First-principles data

PBEsol run on Ag3AsO3 [#161], (0001) in-plane biaxial strain of +0.75% finished: conduction-band effective mass = 1.22 mₑ
r2SCAN run on La5ZnPb3 [P63/mcm] finished: cell length a = 9.824 Å, unit cell dimension c = 6.983 Å, density = 7.862 g cm⁻³, nearest-neighbor distance averaged over all atoms = 3.274 Å, shortest Pb–neighbor distance in the first coordination shell = 3.306 Å, d_max from Pb to its first coordination shell = 3.662 Å
PBEsol run on B6NP5 [#25] finished: direction-averaged hole mass mh (harmonic mean) = 0.291 mₑ, isotropic shear modulus μ (Hill approximation) = 148.2 GPa, Young's modulus E in the Hill approximation = 350.2 GPa, median photon energy of the optical transitions = 6.117 eV, isotropic Poisson ratio (VRH) = 0.181
LDA run on TaI3Br [#12] finished: heat of formation = -1.1 eV atom⁻¹